DFT results

[PBEsol] Zr5H8 in I4/m: ΔHf = -0.60 eV/atom
[r2SCAN] RuMn4W5 in No. 123: bulk modulus = 212 GPa
[PBEsol+DMFT at 600 K with a fixed double counting, paramagnetic] V5RbSe8 in No. 12: DMFT gap in the paramagnetic phase = 0.0 eV, DFT+DMFT mass enhancement factor = 4.06, DMFT electronic specific heat coefficient per formula unit = 249.3 mJ/(mol K²), instantaneous local moment (DFT+DMFT) = 2.404 μ_B, long-lived local magnetic moment (DMFT) = 1.82 μ_B
[r2SCAN] Sn2CuY in No. 129: net magnetic moment μ = 0.00 μB/atom